Calculated properties

Compound, Symmetry, System, Functional, Remark, Calculated bandgap [eV]
Ir3 Mn1, #123, (110)-plane biaxial strain: +0.75%, DFT-LDA, not the ground state, 0.0